Simulation summary

optB88-vdW run on C5HfNb2Si2 in R3m, #160 (remark: doubtful: the average over energy may be far from the value at the Fermi level itself, and can even change the other way) finished: N(E) within ~0.2 eV of EF = 0.383 states/eV per atom
MS2 run on VW3 in P4/mmm finished: N(E) within ~0.2 eV of EF = 0.379 states/eV per atom, Fermi velocity averaged over the Fermi surface = 7.331 10⁵ m/s
SOGGA run on PdS2Ti in R-3m, #166 finished: N(E) within ~0.2 eV of EF = 0.628 states/eV per atom, Fermi velocity averaged over the Fermi surface = 3.590 10⁵ m/s
HSEsol run on InOScYb2 in P4/mmm, #123 finished: N(E) within ~0.2 eV of EF = 0.203 states/eV per atom
r2SCAN meta-GGA run on Hf2Al in I4/mcm finished: N(E) within ~0.2 eV of EF = 0.927 states/eV per atom
DFT-LDA run on Au2INa3 in P4/mmm, #123 finished: N(E) within ~0.2 eV of EF = 0.135 states/eV per atom
GGA-PBEsol run on AgAuSc in I4mm, #107, under uniaxial strain of +1% in the [110] direction finished: N(E) within ~0.2 eV of EF = 0.371 states/eV per atom, Fermi velocity averaged over the Fermi surface = 5.428 10⁵ m/s, strain energy = 1.017 meV/atom, σ (uniaxial, tension positive) = 1.897 GPa
r2SCAN+D3(BJ)-ATM run on Cu2HgO3 in R-3m, #166 finished: N(E) within ~0.2 eV of EF = 0.661 states/eV per atom
GGA-PBEsol run on AlB2-type scandium diboride in P6/mmm, #191, under uniaxial strain of +1.5% in the [0001] direction finished: N(E) within ~0.2 eV of EF = 0.317 states/eV per atom, Fermi velocity averaged over the Fermi surface = 6.047 10⁵ m/s, strain energy = 2.418 meV/atom, σ (uniaxial, tension positive) = 5.417 GPa
r2SCAN meta-GGA run on Au2CaGa2Sr in P-3m1, #164, under uniaxial strain of -0.75% in the [1-100] direction finished: N(E) within ~0.2 eV of EF = 0.507 states/eV per atom, strain energy = 0.519 meV/atom, σ (uniaxial, tension positive) = -0.786 GPa
HSE06 hybrid DFT run on TaTiSi4 in Cm finished: N(E) within ~0.2 eV of EF = 0.320 states/eV per atom
DFT-LDA run on anti-CdCl2-type yttrium hypocarbide, -1.6% isotropic strain within the (0001) plane finished: N(E) within ~0.2 eV of EF = 0.882 states/eV per atom, Fermi velocity averaged over the Fermi surface = 2.542 10⁵ m/s, strain energy = 6.577 meV/atom, mean in-plane normal stress in the tension-positive convention = -3.231 GPa
GGA-PBEsol run on WNi4Al3 in I4/mmm finished: N(E) within ~0.2 eV of EF = 0.525 states/eV per atom, G_VRH = 59.28 GPa, Young's modulus (Voigt–Reuss–Hill average) = 160.9 GPa, elastic stiffness coefficient c11 = 332.4 GPa, elastic stiffness coefficient c12 = 62.05 GPa, elastic stiffness coefficient c13 = 161.4 GPa
DFT-LDA run on Zr2Pd3Si in R-3m finished: N(E) within ~0.2 eV of EF = 1.414 states/eV per atom
vdW-DF3-opt2 run on CaYZn4 in Immm finished: N(E) within ~0.2 eV of EF = 0.587 states/eV per atom
HSE06 hybrid DFT run on AgAuIn2 in Fm-3m, #225, lattice fixed to that of Mg2AuAg finished: N(E) within ~0.2 eV of EF = 0.351 states/eV per atom
HSE06 hybrid DFT run on RuAl (ruthenium monoaluminide) in P42/mmc, #131 finished: N(E) within ~0.2 eV of EF = 0.512 states/eV per atom
HSE12s run on ZrAgInAl in Pmmm, on the lattice of ZrZnInAl finished: N(E) within ~0.2 eV of EF = 0.291 states/eV per atom, Fermi velocity averaged over the Fermi surface = 7.129 10⁵ m/s
vdW-DF3-opt2 run on AgAu2 in I4/mmm, #139 finished: N(E) within ~0.2 eV of EF = 0.278 states/eV per atom, Fermi velocity averaged over the Fermi surface = 12.09 10⁵ m/s
r2SCAN+rVV10 run on GeMn4Pd4 in I4/mmm, #139 (remark: not the ground state) finished: N(E) within ~0.2 eV of EF = 0.438 states/eV per atom, spin polarisation near the Fermi level = -24.34 %, largest on-site spin moment = 4.126 μB
r2SCAN+rVV10 run on Cu3InSb2 in I4/mmm, #139 finished: N(E) within ~0.2 eV of EF = 0.370 states/eV per atom
r2SCAN+SOC run on HfMoSn in I4/mmm, #139, lattice fixed to that of HfNbSn finished: N(E) within ~0.2 eV of EF = 0.624 states/eV per atom
HSE06 hybrid DFT run on TiZrGe in Pmm2 finished: N(E) within ~0.2 eV of EF = 0.627 states/eV per atom
MS-PBEl run on MoRu3 in Pmm2, #25 finished: N(E) within ~0.2 eV of EF = 0.882 states/eV per atom, Fermi velocity averaged over the Fermi surface = 4.545 10⁵ m/s
HISS+SOC run on GeLa3Te2 in P-3m1, #164 finished: N(E) within ~0.2 eV of EF = 0.322 states/eV per atom
DFT-LDA run on Ti2ZnN in P63/mmc, -1.2% uniaxial strain along [1-100] finished: N(E) within ~0.2 eV of EF = 0.588 states/eV per atom
rVV10 run on Si6Ti2W in C222, #21 finished: N(E) within ~0.2 eV of EF = 0.279 states/eV per atom
r2SCAN+rVV10 run on NbWTiC3 in P3m1, on the lattice of NbWSiC3 finished: N(E) within ~0.2 eV of EF = 0.386 states/eV per atom
optB88-vdW run on LaGaSiN in P4/nmm finished: N(E) within ~0.2 eV of EF = 0.410 states/eV per atom
WC run on Ti2NbSi2 in P4/mbm, +3% uniaxial strain along [110] finished: N(E) within ~0.2 eV of EF = 0.474 states/eV per atom, strain energy = 11.27 meV/atom, σ (uniaxial, tension positive) = 7.688 GPa
r2SCAN meta-GGA run on Ti4Mn in I4/m, on the lattice of Ti4Mo finished: N(E) within ~0.2 eV of EF = 1.373 states/eV per atom
HISS run on GeRu5 in P2/m, #10 finished: N(E) within ~0.2 eV of EF = 0.665 states/eV per atom